## AlNi₂AgO₄ in I4̄2m
SevenNet-l3i5 (machine-learned potential) results
remark: doubtful: the cells may differ in a second way, such as a distortion that only some of them made, so their differences needn't come from the stated change; without LO-TO splitting
highest zone-center phonon frequency: 666 cm-1